Simulation summary

With r2SCAN, we obtain for Li$_3$Sc$_3$ZrSe$_8$ (lithium scandium zirconium selenide) (R$\bar{3}$m, no. 166) an effective mass of electrons in the (001) plane of 0.60 m₀ and an effective electron mass in the c direction of 1.1 m₀.
With r2SCAN, we obtain for GdTbAg2Se4 (Cmm2) an effective electron mass in the c direction of 0.35 m₀, an electron effective mass m$_e$* along the b direction of 0.42 m₀ and an electron effective mass along [100] of 0.45 m₀.
Calculations on Rb$_3$Au$_2$TlSb$_2$ (rubidium gold thallium antimonide) (Pm, no. 6) with r2SCAN+rVV10 yield a conduction-band effective mass at 7° from the a axis of 0.41 m₀, an electron effective mass m$_e$* along the b direction of 0.48 m₀ and an electron effective mass at 7° from c* of 2.4 m₀.
Calculations on Ba$_3$RbSbO$_6$ (R$\bar{3}$c, no. 167) with r2SCAN yield an effective mass of electrons in the (001) plane of 0.46 m₀ and an effective electron mass in the c direction of 0.41 m₀.
Calculations on Bi$_2$O$_6$S (C2/c, no. 15) with r2SCAN yield a conduction-band effective mass at 3° from the c axis of 0.43 m₀, an electron effective mass m$_e$* along the b direction of 0.51 m₀ and an electron effective mass at 3° from the normal to the bc plane of 1.4 m₀.
With r2SCAN+rVV10, we obtain for MnZrTe$_3$ (manganese zirconium telluride) (P2$_1$/m, no. 11) an electron effective mass m$_e$* along the b direction of 0.44 m₀, an effective mass of electrons in the [101] direction of 0.66 m₀ and an effective mass of electrons in the [10$\bar{1}$] direction of 1.3 m₀.
Calculations on IrPTe (Pbca, no. 61) with r2SCAN yield an effective electron mass in the c direction of 0.28 m₀, an electron effective mass m$_e$* along the b direction of 0.75 m₀ and an electron effective mass along [100] of 0.86 m₀.
Calculations on C13H8Co2MoO7 (P-1) with r2SCAN+rVV10 yield a conduction-band effective mass at 5° from the a axis of 39 m₀.